Within r²SCAN+DMFT at 600 K with no U on the anions, paramagnetic, at long wavelengths, LiPdCrO4 (space group P2/m, #10) is found to have a static electronic refractive index (DFT+DMFT) of 2.67.